Calculated properties

We ran one-shot HSE06 on r2SCAN+rVV10 orbitals and geometries on a vacuum-separated ZrO2 (010) slab containing 6 cation planes and constructed from the non-centrosymmetric orthorhombic structure (space group Pca2_1) (27 Å² surface cell with 1 × (3 O removed, 2 N substituted in) on each side, polar along [001]) (remark: this method missed its lab check; the k-mesh can miss a band edge) and found that its ionisation energy from the bulk band edge (mean of both faces) is 6.77 eV.